DFT results

Compound, Symmetry, Functional, Result
MgIn2, No. 63, DFT (r2SCAN), V/N 24.4 Å^3/atom
Ni3AgO, No. 221, DFT (r2SCAN), interband contribution to ε_2 at 0.5 eV 33; interband contribution to ε_2 at 0.75 eV 24; interband contribution to ε_2 at 1 eV 19; interband contribution to ε_2 at 1.25 eV 15; interband contribution to ε_2 at 1.5 eV 14; interband contribution to ε_2 at 2 eV 12
Ti3FeCu2Al3, No. 189, DFT (r2SCAN), Al 3p PDOS per atom integrated over occupied states 2.6; Al 3p-band center vs. E_F (occupied states) -3.12 eV
FeSbTe, No. 14, DFT (r2SCAN), electric field gradient (EFG) V_zz at tellurium nuclei 11.4 ×10²¹ V/m²; EFG asymmetry (Te) 0.55
Ru2As3P, No. 6, DFT (r2SCAN), "Pugh's ductility index (B/G) 1.36; longitudinal elastic wave velocity (v_l) 6.59 km/s; shear sound velocity 4.02 km/s; average sound speed v_avg 4.44 km/s; Debye temperature 521 K; κ_L,min 1.3 W m⁻¹ K⁻¹"
Zr4C2S, No. 166, DFT (r2SCAN), interband contribution to ε_2 at 0.5 eV 10; interband contribution to ε_2 at 0.75 eV 35; interband contribution to ε_2 at 1 eV 41; interband contribution to ε_2 at 1.25 eV 29; interband contribution to ε_2 at 1.5 eV 25; interband contribution to ε_2 at 2 eV 12
K2CdMnCl6, Fm-3m, r²SCAN+U+rVV10, CBM effective mass 0.35 m₀
NaCmMo2O8, No. 82, hybrid DFT (HSE06), theoretical band gap 4.66 eV